Calculated properties

| formula | space group | method | result |
|---|---|---|---|
| HgB3O5 | P-1 | r²SCAN+rVV10 | interchain binding energy 380 meV/Å |
| RuOF3 | Immm | DFT (r2SCAN) | interchain binding energy 63 meV/Å |
| Mg(ClO4)2·2H2O | C2/m | r²SCAN+rVV10 | interchain binding energy 196 meV/Å |
| downeyite (SeO2) | - | r²SCAN+rVV10 | interchain binding energy 356 meV/Å; E_bind of chains excluding the dispersion term E_disp 267 meV/Å |